1. gas-phase reaction P(OiPr)3 + NH3 → P(NH2)(OiPr)2 + iPrOH: CCSD(T)//PBE0-D3(BJ) (remark: not checked against measurements) reaction enthalpy at 298 K 45.4 kJ mol⁻¹
2. gas-phase reaction iPr-dad → CH3CH(CH3)NCHCHNH + CH3CHCH2, iPr-dad: 1,4-diisopropyl-1,4-diazabutadiene: RPBE//PBE0-D3(BJ) (remark: not checked against measurements) reaction enthalpy at 298 K 62.5 kJ mol⁻¹
3. the gas-phase oxidative addition Mo(CH2CHCH2)Cp(CO) + SiH2Cl2 → Mo(CH2CHCH2)(SiH2Cl)CpCl(CO): PBE0-D3(BJ)//ωB97X-D3(BJ) (remark: the same calculation in ωB97M-V missed its lab check on transition metals' reaction enthalpies) enthalpy of reaction at 298 K -99.9 kJ mol⁻¹
4. gas-phase reaction ZnF2 + NH3 → ZnF(NH2) + HF: ωB97M(2)//PBE0-D3(BJ) (remark: not checked against measurements) reaction enthalpy at 298 K 36.7 kJ mol⁻¹
5. gas-phase reaction SiMe3(NiPr2) → SiHMe3 + iPrN=CMe2: ωB97M-V//PBE0-D3(BJ) (remark: not checked against measurements) reaction enthalpy at 298 K 115.9 kJ mol⁻¹, Gibbs free energy of reaction at 298 K and 1 bar 59 kJ mol⁻¹, Gibbs free energy of reaction at 500 K and 1 bar 20 kJ mol⁻¹, Gibbs free energy of reaction at 700 K and 1 bar -18 kJ mol⁻¹
6. gas-phase reaction WCp2H2 + NH3 → WCp2H(NH2) + H2: CCSD(T)//PBE0-D3(BJ) (remark: not checked against measurements) reaction enthalpy at 298 K 62.1 kJ mol⁻¹
7. gas-phase reaction Al(Me-amd)I2 → Al(Me-amd)I + I, Me-amd: N,N'-dimethylacetamidinate: RPBE//PBE0-D3(BJ) (remark: not checked against measurements) reaction enthalpy at 298 K 313.2 kJ mol⁻¹
8. the gas-phase reaction CH3CHCHCCH → CH3CHCCCH + H: PBE0-D3(BJ) (remark: not checked against measurements) reaction enthalpy at 298 K 400.5 kJ mol⁻¹, ΔrS(298 K, 1 bar) 131 J/(mol K)
9. gas-phase ligand exchange TiCpCl3 + BH3 → TiHCpCl2 + BH2Cl: r2SCAN-D4//ωB97X-D3(BJ) (remark: not checked against measurements) enthalpy of reaction at 298 K 60.6 kJ mol⁻¹
10. gas-phase reaction MgEt2 + NH3 → MgEt(NH2) + C2H6: ωB97M-V//PBE0-D3(BJ) (remark: not checked against measurements) reaction enthalpy at 298 K -91.5 kJ mol⁻¹, Gibbs free energy of reaction at 298 K and 1 bar -96 kJ mol⁻¹, Gibbs free energy of reaction at 500 K and 1 bar -99 kJ mol⁻¹, Gibbs free energy of reaction at 700 K and 1 bar -103 kJ mol⁻¹
11. gas-phase reaction MoF6 + Si(CH3)(OSiH3)3 → Mo(CH3)F5 + SiF(OSiH3)3, second reactant: a molecular model of a methyl; surface modeled: a low-k organosilicate: ωB97M-V//ωB97X-D3(BJ) (remark: not checked against measurements) enthalpy of reaction at 298 K -25.3 kJ mol⁻¹, ΔGr at 1 bar and 100 °C -32.3 kJ mol⁻¹, ΔGr at 1 bar and 200 °C -33.9 kJ mol⁻¹, ΔGr at 1 bar and 300 °C -35.4 kJ mol⁻¹, ΔGr at 1 bar and 400 °C -36.9 kJ mol⁻¹
12. gas-phase reaction SiF3N(CH3)2 → SiF3N(CH2)(CH3) + H: r2SCAN-D4//PBE0-D3(BJ) (remark: not checked against measurements) reaction enthalpy at 298 K 372.5 kJ mol⁻¹